Simulation summary

crystal; space group; functional; result
Sc₅Al; #123; r2SCAN; "absorptive part of the interband relative permittivity at 3 eV 11; absorptive part of the interband relative permittivity at 5 eV 3.7"
Ti₆RuBi₂; #189; r2SCAN; "average QTAIM atomic volume of Ti 13.2 Å³; average QTAIM atomic volume of Ru 27.2 Å³; average QTAIM atomic volume of Bi 31.2 Å³"